First-principles data

Calculations on the capture of a free electron by vapor-phase C₂H₅F with dissociation to CH₂F⁻ + CH₃ (parent molecule: fluoroethane) with PBE0-D3(BJ)//ωB97X-D3(BJ) (remark: not checked against measurements) yield a thermochemical onset at 0 K of 3.81 eV.
With CCSD(T)//ωB97X-D3(BJ), we obtain for F⁻ production by DEA to gas-phase (COF)₂ with OCFCO as the neutral fragment (parent molecule: oxalyl fluoride) (remark: not checked against measurements) a thermochemical onset at 0 K of 1.60 eV.
With B2GP-PLYP-D3(BJ)//ωB97X-D3(BJ), we obtain for electron-impact ion-pair formation from gas-phase SeOF giving SeO⁺ and F⁻ (remark: not checked against measurements) a thermochemical onset at 0 K of 9.82 eV.
With r2SCAN-D4//ωB97X-D3(BJ), we obtain for the gas-phase dissociative electron attachment e⁻ + PH2(OMe) → PH(OMe)⁻ + H (remark: not checked against measurements) a thermochemical onset at 0 K of 2.43 eV.
With CCSD(T)//ωB97X-D3(BJ), we obtain for the EI fragmentation W(CO)(N₂) + e⁻ → [N₂]⁺ + W(CO) + 2e⁻ (gas phase) (remark: not checked against measurements; a ground state's spin is unsure) a thermochemical onset at 0 K of 16.28 eV.
Calculations on the gas-phase ion-pair formation e⁻ + ZnEtF → ZnEt⁺ + F⁻ + e⁻ with PBE0-D3(BJ)//ωB97X-D3(BJ) (remark: not checked against measurements) yield a thermochemical onset at 0 K of 9.07 eV.
With r2SCAN-D4//ωB97X-D3(BJ), we obtain for the gas-phase dissociative ionization e⁻ + Nb(NMe2)2 → Nb(NMe2) + NMe2⁺ + 2 e⁻ (remark: not checked against measurements; a ground state's spin is unsure; the ion is taken intact, though it has a lower isomer) a thermochemical onset at 0 K of 11.98 eV.
Calculations on the gas-phase ion-pair formation e⁻ + Zr(OMe)4(NH3) → Zr(OMe)3(NH3)⁺ + OCH3⁻ + e⁻ with r2SCAN-D4//ωB97X-D3(BJ) (remark: not checked against measurements) yield a thermochemical onset at 0 K of 7.54 eV.
Calculations on the gas-phase ion-pair formation e⁻ + GaCl(OH) → Ga(OH)⁺ + Cl⁻ + e⁻ with CCSD(T)//ωB97X-D3(BJ) (remark: not checked against measurements) yield a thermochemical onset at 0 K of 8.21 eV.
Calculations on the electron-induced loss of a singly charged iodine cation from gas-phase CHBrI leaving neutral CHBr and 2 free electrons with B2GP-PLYP-D3(BJ)//ωB97X-D3(BJ) (remark: not checked against measurements; a ground state's spin is unsure) yield a thermochemical onset at 0 K of 12.74 eV.
Calculations on dissociative ionisation of gas-phase C₄H₂ by electron impact, giving C₂H⁺, neutral C₂H and 2 outgoing electrons (parent molecule: butadiyne) with PBE0-D3(BJ)//ωB97X-D3(BJ) yield a thermochemical onset at 0 K of 18.61 eV.
With CCSD(T)//ωB97X-D3(BJ), we obtain for the gas-phase DEA reaction CClBrI₂ + e⁻ → CClI₂⁻ + Br (remark: not checked against measurements) a thermochemical onset at 0 K of -0.18 eV.